DFT results

Within PBE0-D3(BJ)/SMD//B3LYP-D4, the aqueous cleavage of the Si-N bond of SiH(OH)2-NHSiH3 (a cluster model of silicon nitride) by HF (3 further explicit waters, etchant at 1 mol/L, associative path) (remark: this method missed its lab check; ωB97M-V's Si-N barriers are far below those from measured etch rates) is found to have an activation free energy at 25 °C (largest rise from the reactants or any earlier minimum) of 52.8 kJ mol⁻¹ and a decadic logarithm of the Eyring–Polanyi rate per bond in s⁻¹ at 25 °C with etchant at 1 mol dm⁻³ of 3.5.
Within PBE0-D3(BJ)/SMD//B3LYP-D4, the hydrolysis of Si(NHSiH3)(OSiH3)(OH)-NHSiH3 (a SiON cluster model) at the Si-N bond by liquid water (alternative associative route rather than the lowest found, in neat water with 3 additional explicit waters) (remark: this method missed its lab check; ωB97M-V's Si-N barriers are far below those from measured etch rates) is found to have an activation free energy at 25 °C (largest rise from the reactants or any earlier minimum) of 81.1 kJ mol⁻¹.